Simulation summary

tetragonal indium aluminum selenide (In2AlSe4) (I-4, tetragonal), +1.5% biaxial strain in the (001) plane by r²SCAN → strain normal to the (001) plane -2.597 %
monoclinic ordered NbMo0.5W0.5Se4 (Pm, monoclinic), +2% biaxial strain in the (001) plane by r²SCAN+D3(BJ) → strain normal to the (001) plane -0.973 %
MgSc2Fe (P4/mmm), -1% biaxial strain in the (001) plane by r²SCAN → strain normal to the (001) plane 1.012 %
tetragonal manganese nickel arsenide (MnNi2As) (P4/mmm, tetragonal), -1.6% biaxial strain in the (001) plane by PBEsol → strain normal to the (001) plane 1.520 %
HfSi5N8 (I-4), +2% biaxial strain in the (001) plane by HSE06 → strain normal to the (001) plane -2.694 %
tetragonal vanadium manganese silicide (VMn2Si) (P4/mmm, tetragonal), -1.5% biaxial strain in the (001) plane by PBEsol → strain normal to the (001) plane 1.325 %
tetragonal Nb-Mo-Co compound Nb5MoCo4 (P4/mmm, tetragonal), -0.5% biaxial strain in the (001) plane by r²SCAN → strain normal to the (001) plane 0.472 %
tetragonal LaCoNb2O7Br (P4/mmm, tetragonal), -0.75% biaxial strain in the (001) plane by r²SCAN → strain normal to the (001) plane 0.656 %
tetragonal Nb-Co-Al compound NbCo4Al3 (I4/mmm, tetragonal), -2% biaxial strain in the (001) plane by r²SCAN → strain normal to the (001) plane 3.439 %
tetragonal Ag5F4I (I4/m, tetragonal), +0.75% biaxial strain in the (001) plane by HSE06 → strain normal to the (001) plane -0.735 %
stannite Cu2HgSnSe4, +2% biaxial strain in the (001) plane by r²SCAN → strain normal to the (001) plane -2.756 %
trirutile magnesium tantalate, -1.5% biaxial strain in the (001) plane by HSE06 → strain normal to the (001) plane 0.956 %
tetragonal ordered CsSrP0.5As0.5 (P4mm, tetragonal), -2.25% biaxial strain in the (001) plane by HSE06 → strain normal to the (001) plane 1.833 %
tetragonal Sr-Pt-Cu-Ga compound SrPtCuGa2 (P4/nmm, tetragonal), +1% biaxial strain in the (001) plane by r²SCAN → strain normal to the (001) plane -1.513 %
tetragonal Sc-Ti-Pd compound Sc3TiPd4 (I4/mmm, tetragonal), +1% biaxial strain in the (001) plane by r²SCAN → strain normal to the (001) plane -1.204 %
Cu8Ge (I4/mmm), +1% biaxial strain in the (001) plane by r²SCAN → strain normal to the (001) plane -1.393 %